- amorphous SiO2 surface bearing 4.1 OH groups per nm², reaction O-H* + GaMe3 → O-GaMe2* + CH4 (GaMe3 = trimethylgallium), 1.45 nm² periodic slab model: rev-vdW-DF2//r²SCAN+rVV10 (remark: not checked against measurements; one patch of a glass that a learned potential made; the slab has a lower form) energy change of reaction from isolated reactants to adsorbed products -1.67 eV, E(separated products) − E(separated reactants) -1.60 eV, E_des of the gaseous product 0.07 eV
- reaction MoCp(CO)(NO)* → MoCp(NO)* + CO* on Mo(321): r²SCAN+rVV10//rev-vdW-DF2 (remark: this method puts whole depositions too far uphill) ΔE of reaction with adsorbates at infinite separation 0.09 eV
- amorphous HfO2 surface bearing 6.7 OH groups per nm², reaction OH* + PhPO3H2 → C6H6O3P* + H2O (with further changes of bonds; PhPO3H2 = phenylphosphonic acid), 1.19 nm² periodic slab model: rev-vdW-DF2//r²SCAN+rVV10 (remark: not checked against measurements; one patch of a glass that a learned potential made; other bonds change too) E(separated products) − E(separated reactants) -2.03 eV
- the reaction Ru(dmbd)* → Ru* + dmbd* on Ru(10-11), dmbd: 2,3-dimethylbutadiene: r²SCAN+rVV10//rev-vdW-DF2 (remark: this method puts whole depositions too far uphill) ΔE of reaction with adsorbates at infinite separation -0.20 eV
- *AlBrCl → *AlBr + *Cl on Al3Ta(110) (Al-terminated): r²SCAN+rVV10//rev-vdW-DF2 (remark: this method puts whole depositions too far uphill; the surface itself rearranges) ΔE of reaction with adsorbates at infinite separation 0.65 eV
- amorphous Al2O3 with 7.2 OH per nm², reaction Ru(tmm)(CO)3 → Ru(tmm)(CO)2* + CO (Ru(tmm)(CO)3 = tricarbonyl(trimethylenemethane)ruthenium) at a full inhibitor layer of bis(dimethylamino)dimethylsilane (bound by SiMe2(NMe2)2 + H* → SiC4H12N* + C2H7N; 1.8 per nm²), less one molecule per cell,, 1.11 nm² cell: rev-vdW-DF2//r²SCAN+rVV10 (remark: not checked against measurements; one patch of a glass that a learned potential made; the slab has a lower form) energy change of reaction from isolated reactants to adsorbed products 0.21 eV, E(separated products) − E(separated reactants) 0.55 eV
- the reaction CH3OH* → CH2OH* + H* on Al/Rh-terminated RhAl(110): rev-vdW-DF2 (remark: not checked against measurements) ΔE of reaction with adsorbates at infinite separation 0.02 eV
- amorphous MgSiO3, reaction Mg-O + H2O → Mg-OH + H-O of one molecule with one Mg-O bond, at one 1.91 Å bond picked for a low transition state, with the attacked Mg bonded to 5 O, and the leaving O to 1 Si and 2 Mg at angles of 88° and 170° to the bond: r²SCAN+rVV10 (remark: this method missed its lab check on reaction energies; a learned potential made the glass; other bonds change too; the search is unsure in glasses with a metal; the attacked bond doesn't fully break) ΔrE relative to the infinitely separated molecule and glass, negative if exoergic -0.95 eV
- SiH3CH2CHCH2(ads) → SiH2CH2CHCH2(ads) + H(ads) on NiSi(111) with mixed Ni/Si termination: rev-vdW-DF2 (remark: not checked against measurements) ΔE of reaction with adsorbates at infinite separation -0.97 eV
- dissociation of Al(Me-amd)(C2H5)* into Al(Me-amd)* and C2H5* on Al/Co-terminated CoAl(110), Me-amd: N,N'-dimethylacetamidinate: RPBE//rev-vdW-DF2 (remark: this method puts whole depositions too far uphill) ΔE of reaction with adsorbates at infinite separation -0.56 eV
- the reaction CNH* → NH* + C* on Mo/Si-terminated tetragonal MoSi2(110): rev-vdW-DF2 (remark: not checked against measurements) ΔE of reaction with adsorbates at infinite separation -1.08 eV
- SiH4* + Cl* → SiH3* + HCl* on Si-terminated CoSi2(111): RPBE//rev-vdW-DF2 (remark: not checked against measurements; an adsorbed state has a lower form, perhaps behind a barrier) ΔE of reaction with adsorbates at infinite separation -0.01 eV